At the DFT (PBEsol) level, hexagonal MnCN₂ (space group P6̄m2) shows a formation enthalpy of 0.02 eV per atom.
At the DFT-LDA level, rhombohedral InGa₂Se₂ (space group R3m) shows a computed band gap Eg of 0.00 eV.